Simulation summary

vdW-DF2 run on cerium fluorosulfide (CeSF) (space group P4/nmm, No. 129) finished: density of states within about 0.2 eV of the Fermi level = 1.796 states/eV per atom, spin polarisation near the Fermi level = 99.96 %, largest spin moment on one atom = 0.980 μB